Simulation summary

initially bare 4H-SiC(11-20) after adsorption of 0.9 HCl per nm², 1.07 nm^2 surface supercell; r2SCAN+rVV10 (remark: from a provisional projection); mean Cl-Si ICOHP (added Cl bonded to 1 Si): -7.46 eV; mean Cl-Si bond order ICOBI (added Cl bonded to 1 Si): 0.87